We ran rev-vdW-DF2 on the band of the bend of OH bonded to Si (the highest in wavenumber of 3 such; one mode per cell) at the reacting site before the step Zr-O-H* + HfCl4 → Zr-O-HfCl3* + HCl (earlier: ZrCl4 binds at O-H and loses Cl as HCl, then H2O replaces the grafted group's Cl with OH, releasing HCl (three times)) on hydroxylated α-cristobalite SiO<sub>2</sub>(101) (single silanols, 4.9 OH/nm²) (1.6 nm² cell) (remark: such values missed their lab check in r2SCAN+rVV10) and found that its harmonic frequency ω is 1074 cm⁻¹.